PBEsol gives Mg<sub>6</sub>AuGa in I4/mmm, No. 139 (remark: without LO-TO splitting) a highest phonon wavenumber at q = 0 (without LO–TO splitting) of 256 cm⁻¹.